Ga$_{3}$Al$_{3}$P$_{2}$As$_{4}$ (space group Pmm2), Sn atom occupying a Ga lattice site (next to 3 As and 1 P), 1 in 6 / MGGAC / calculated widest gap near the Fermi level 1.926 eV / calculated gap between filled and empty levels 0.000 eV